Computed values

K2UO4 in I4/mmm, (100) biaxial strain, ε = +3%; r2SCAN (remark: without LO-TO splitting); top zone-centre optical mode: 676 1/cm
Pd2CuGa in P4/mmm, (001) biaxial strain, ε = +0.8%; r2SCAN; cell parameter a: 4.015 Å; c: 3.428 Å; calculated density: 10.40 g cm⁻³; mean nearest-neighbour distance: 2.640 Å; smallest first-neighbour distance of palladium: 2.640 Å; maximum distance from Pd to its first-shell neighbors: 2.839 Å